Calculated properties

Compound; System; Method; Remark; log10 k_r (reverse reaction, k_r in s⁻¹) at 250 °C
clean Ru(0001); "reaction Hf(NMe2)4 → C8H23HfN4* + H* (by C-H scission; Hf(NMe2)4 = tetrakis(dimethylamido)hafnium) at a full inhibitor layer of ethanethiol (bound by EtSH → C2H5S* + ½ H2; 6.3 per nm²), surface cell area 1.57 nm², p = 10 Pa"; transition-state theory on r2SCAN+rVV10; "not checked against measurements; a product has no bond to the surface, and might desorb; with estimated vibrations"; -1.9